Calculated properties

Calculations on an O atom (bonded to 2 In, 1 Ga and 1 Zn; 2.85 Å from the defect) at an O vacancy (charge 0; the missing O was bonded to 2 In, 1 Ga and 1 Zn; nearest metals Zn at 1.8 Å, Ga at 1.9 Å, In at 2.6 Å, In at 2.6 Å and Ga at 3.3 Å) in amorphous InGaZnO4 of low density (4.75 g/cm³) with LAK on r2SCAN geometries (remark: such values missed their lab check; a learned potential made the glass) yield a nuclear quadrupole coupling constant C_Q of ¹⁷O of 2.67 MHz.
Calculations on an O atom (bonded to 2 In and 1 Ga; 2.11 Å from the defect) at interstitial H (charge -1; as a hydroxyl; nearest metals Zn at 2.4 Å, Ga at 2.9 Å, In at 2.9 Å, In at 2.9 Å and In at 3.0 Å) in amorphous In-Ga-Zn-O (In:Ga:Zn = 2:1:1) with r2SCAN (remark: such values missed their lab check; a learned potential made the glass; it may ionize in a larger cell; metals trap two of the electrons, and in HSE06 such forms are almost never as stable as charge +1) yield a nuclear quadrupole coupling constant C_Q of ¹⁷O of 4.38 MHz and a quadrupolar asymmetry parameter ηQ of 0.30.
With r2SCAN with semicore states, we obtain for an O atom (bonded to 3 In and 1 Zn at 2.04 to 2.23 Å) in amorphous In-Ga-Zn oxide (In:Ga:Zn = 2:1:2) (defect-free, quenched sample 2) (remark: such values missed their lab check; a learned potential made the glass) a nuclear quadrupole coupling constant C_Q of ¹⁷O of 2.87 MHz.
With r2SCAN with semicore states, we obtain for an O atom (bonded to 3 In and 1 Zn at 1.92 to 2.40 Å) in amorphous In-Ga-Zn oxide (In:Ga:Zn = 3:1:2) (defect-free, quenched sample 1) (remark: such values missed their lab check; a learned potential made the glass) a nuclear quadrupole coupling constant C_Q of ¹⁷O of -2.51 MHz.
Calculations on an O atom (bonded to 1 In and 3 Zn at 1.94 to 2.31 Å) in amorphous oxide of In and Zn in the atomic ratio 1:2 (undefected host, quenched structure no. 1) with r2SCAN (remark: such values missed their lab check; a learned potential made the glass; the sign means little, as η is near 1) yield a nuclear quadrupole coupling constant C_Q of ¹⁷O of 1.92 MHz and a quadrupolar asymmetry parameter ηQ of 0.90.
Calculations on an O atom (bonded to 2 In and 1 Zn; 3.07 Å from the defect) at an O vacancy holding one H (charge +1; as H on metal; the missing O was bonded to 1 Ga and 2 Zn; nearest metals Zn at 1.7 Å, Zn at 1.8 Å, Ga at 2.6 Å, Zn at 3.1 Å and Ga at 3.2 Å) in amorphous In-Ga-Zn oxide (In:Ga:Zn = 1:1:2) with r2SCAN (remark: such values missed their lab check; a learned potential made the glass) yield a nuclear quadrupole coupling constant C_Q of ¹⁷O of 3.40 MHz and a quadrupolar asymmetry parameter ηQ of 0.56.
Calculations on an O atom (bonded to 3 In and 1 Zn at 2.09 to 2.28 Å) in amorphous In-Ga-Zn oxide (In:Ga:Zn = 4:1:1) (defect-free, quenched sample 4) with LAK on r2SCAN geometries (remark: such values missed their lab check; a learned potential made the glass) yield a nuclear quadrupole coupling constant C_Q of ¹⁷O of 1.32 MHz.
With HSE06 on r2SCAN geometries, we obtain for an O atom (bonded to 2 In, 1 Ga and 1 Zn; 3.56 Å from the defect) at interstitial H (charge -1; as H on metal; nearest metals Zn at 1.5 Å, Ga at 2.1 Å, In at 3.3 Å, Zn at 3.4 Å and Ga at 3.5 Å) in amorphous In-Ga-Zn-O (In:Ga:Zn = 1:2:1) (remark: such values missed their lab check; a learned potential made the glass; usually not the lowest form at this charge; includes a lasting rearrangement of the glass; the sign means little, as η is near 1) a nuclear quadrupole coupling constant C_Q of ¹⁷O of 3.23 MHz.
With r2SCAN with semicore states, we obtain for an O atom (bonded to 1 Ga and 3 Zn at 1.86 to 2.38 Å) in amorphous oxide of Ga and Zn in the atomic ratio 1:5 (undefected host, quenched structure no. 2) (remark: such values missed their lab check; a learned potential made the glass) a nuclear quadrupole coupling constant C_Q of ¹⁷O of 4.29 MHz.
With r2SCAN, we obtain for an O atom (bonded to 4 In; 2.84 Å from the defect) at interstitial H (charge -1; as H on metal; nearest metals In at 1.8 Å, In at 2.0 Å, In at 3.1 Å, In at 3.4 Å and In at 3.4 Å) in am-In2O3 (remark: such values missed their lab check; a learned potential made the glass; usually not the lowest form at this charge; includes a lasting rearrangement of the glass) a nuclear quadrupole coupling constant C_Q of ¹⁷O of -0.81 MHz and a quadrupolar asymmetry parameter ηQ of 0.40.
Calculations on an O atom (bonded to 1 Ga and 2 Zn at 1.81 to 1.94 Å) in amorphous In-Ga-Zn-O (In:Ga:Zn = 4:2:3) (undefected host, quenched structure no. 5) with r2SCAN (remark: such values missed their lab check; a learned potential made the glass) yield a nuclear quadrupole coupling constant C_Q of ¹⁷O of 4.57 MHz and a quadrupolar asymmetry parameter ηQ of 0.87.
Calculations on an O atom (bonded to 3 In and 1 Zn; 2.63 Å from the defect) at an O vacancy holding two H (charge 0; as two H on metals; the missing O was bonded to 4 In and 1 Zn; nearest metals Zn at 1.7 Å, In at 2.4 Å, In at 2.6 Å, In at 2.7 Å and In at 2.7 Å) in amorphous oxide of In and Zn in the atomic ratio 5:1 with HSE06 on r2SCAN geometries (remark: such values missed their lab check; a learned potential made the glass) yield a nuclear quadrupole coupling constant C_Q of ¹⁷O of -1.72 MHz.
With HSE06 on r2SCAN geometries, we obtain for an O atom (bonded to 2 In and 2 Ga; 2.72 Å from the defect) at an O vacancy holding two H (charge 0; as two H on metals; the missing O was bonded to 1 In and 2 Ga; nearest metals Ga at 1.9 Å, Ga at 2.0 Å, In at 2.2 Å, In at 3.2 Å and Ga at 3.2 Å) in amorphous oxide of In and Ga in the atomic ratio 1:1 (remark: such values missed their lab check; a learned potential made the glass) a nuclear quadrupole coupling constant C_Q of ¹⁷O of -1.71 MHz.
With HSE06 on r2SCAN geometries, we obtain for an O atom (bonded to 1 In and 3 Zn; 3.27 Å from the defect) at an O vacancy (charge 0; the missing O was bonded to 4 Zn; nearest metals Zn at 1.5 Å, Zn at 1.8 Å, Zn at 1.9 Å, Zn at 3.2 Å and Zn at 3.3 Å) in amorphous In-Ga-Zn-O (In:Ga:Zn = 1:1:4) (remark: such values missed their lab check; a learned potential made the glass) a nuclear quadrupole coupling constant C_Q of ¹⁷O of -1.77 MHz.
With r2SCAN, we obtain for an O atom (bonded to 3 Ga at 1.85 to 1.90 Å) (the higher in coupling of 2 such) in am-Ga2O3 (undefected host, quenched structure no. 3) (remark: such values missed their lab check; a learned potential made the glass) a nuclear quadrupole coupling constant C_Q of ¹⁷O of 5.25 MHz and a quadrupolar asymmetry parameter ηQ of 0.23.
With r2SCAN, we obtain for an O atom (bonded to 1 In and 2 Ga at 1.83 to 2.16 Å) in amorphous In-Ga-Zn oxide (In:Ga:Zn = 2:2:1) (defect-free, quenched sample 6) (remark: such values missed their lab check; a learned potential made the glass) a nuclear quadrupole coupling constant C_Q of ¹⁷O of 3.71 MHz and a quadrupolar asymmetry parameter ηQ of 0.61.
With r2SCAN, we obtain for an O atom (bonded to 2 In and 2 Zn; 3.80 Å from the defect) at interstitial H (charge -1; as H on metal; nearest metals In at 1.8 Å, In at 2.3 Å, In at 2.4 Å, Zn at 2.7 Å and In at 3.4 Å) in amorphous In-Ga-Zn-O (In:Ga:Zn = 5:1:3) (remark: such values missed their lab check; a learned potential made the glass; usually not the lowest form at this charge; includes a lasting rearrangement of the glass) a nuclear quadrupole coupling constant C_Q of ¹⁷O of 2.45 MHz and a quadrupolar asymmetry parameter ηQ of 0.50.
Calculations on an O atom (bonded to 1 In, 1 Ga and 1 Zn; 3.38 Å from the defect) at interstitial H (charge -1; as H on metal; nearest metals In at 1.9 Å, In at 2.0 Å, Ga at 2.8 Å, Ga at 3.0 Å and In at 3.5 Å) in amorphous In-Ga-Zn oxide (In:Ga:Zn = 3:2:1) with r2SCAN (remark: such values missed their lab check; a learned potential made the glass; the structure isn't a minimum in HSE06; usually not the lowest form at this charge; the sign means little, as η is near 1) yield a nuclear quadrupole coupling constant C_Q of ¹⁷O of -5.12 MHz and a quadrupolar asymmetry parameter ηQ of 0.90.
Calculations on an O atom (bonded to 4 Zn at 1.93 to 2.04 Å) in amorphous oxide of In and Zn in the atomic ratio 1:3 (undefected host, quenched structure no. 2) with r2SCAN (remark: such values missed their lab check; a learned potential made the glass) yield a nuclear quadrupole coupling constant C_Q of ¹⁷O of -2.00 MHz and a quadrupolar asymmetry parameter ηQ of 0.45.
With r2SCAN, we obtain for an O atom (bonded to 2 In and 1 Zn; 3.73 Å from the defect) at interstitial H (charge -1; as a hydroxyl; nearest metals In at 2.5 Å, In at 2.6 Å, Zn at 2.6 Å, Zn at 2.7 Å and In at 2.9 Å) in amorphous In-Ga-Zn-O (In:Ga:Zn = 5:1:6) (remark: such values missed their lab check; a learned potential made the glass; it may ionize in a larger cell; metals trap two of the electrons, and in HSE06 such forms are almost never as stable as charge +1; includes a lasting rearrangement of the glass) a nuclear quadrupole coupling constant C_Q of ¹⁷O of 3.40 MHz and a quadrupolar asymmetry parameter ηQ of 0.34.
With HSE06 on r2SCAN geometries, we obtain for an O atom (bonded to 1 In and 2 Ga; 3.46 Å from the defect) at interstitial H (charge -1; as H on metal; nearest metals Zn at 1.6 Å, Ga at 1.8 Å, Ga at 2.7 Å, Ga at 3.4 Å and Ga at 3.4 Å) in amorphous In-Ga-Zn-O (In:Ga:Zn = 1:4:1) (remark: such values missed their lab check; a learned potential made the glass; usually not the lowest form at this charge) a nuclear quadrupole coupling constant C_Q of ¹⁷O of 3.57 MHz.
With r2SCAN, we obtain for an O atom (bonded to 3 Zn; to 1 Ga and 3 Zn without the defect; 3.35 Å from the defect) at interstitial H (charge +1; as a hydroxyl; nearest metals Ga at 2.3 Å, Zn at 2.4 Å, Ga at 3.3 Å, Zn at 3.3 Å and Zn at 3.4 Å) in amorphous In-Ga-Zn-O (In:Ga:Zn = 1:3:2) (remark: such values missed their lab check; a learned potential made the glass) a nuclear quadrupole coupling constant C_Q of ¹⁷O of 4.71 MHz and a quadrupolar asymmetry parameter ηQ of 0.18.